At the DFT-r2SCAN level, ZnPd3Sr4 [Pmm2, #25] shows a C44 of 20.4 GPa, a C55 of 17.7 GPa and a C66 of 21.7 GPa.
At the r2SCAN+rVV10 level, As2Se3 [C2/m, #12] shows a C11 of 38.2 GPa, a C12 of 9.9 GPa, a C13 of 10.1 GPa, a C22 of 112 GPa, a C23 of 25.9 GPa and a C33 of 46.9 GPa.
According to r2SCAN+rVV10, SnCu2BaSe4 [Ama2, #40] has a C11 of 85.5 GPa, a C12 of 28.2 GPa, a C13 of 35.5 GPa, a C22 of 62.9 GPa, a C23 of 20.7 GPa and a C33 of 86.3 GPa.
At the r2SCAN+rVV10 level, La4N3 [R-3m, #166] shows a C11 of 145 GPa, a C12 of 51.9 GPa, a C13 of 37.6 GPa, a C33 of 117 GPa, a C44 of 8.8 GPa and a C14 of 0.5 GPa.
According to DFT-r2SCAN, Nb2ZrP [Cmcm, #63] has a C44 of 102 GPa, a C55 of 113 GPa and a C66 of 87.6 GPa.
According to DFT-r2SCAN, Pd6PtAu2 [C2/m] has a C46 of -0.4 GPa.
According to DFT-r2SCAN, Co6Sc12Si [Im-3, #204] has a C11 of 135 GPa, a C12 of 53.3 GPa and a C44 of 44.1 GPa.
According to r2SCAN+rVV10, OsC6N4H8Cl4 [P-1, #2] has a C11 of 29.0 GPa, a C12 of 9.2 GPa, a C13 of 15.3 GPa, a C22 of 19.7 GPa, a C23 of 12.9 GPa and a C33 of 32.5 GPa.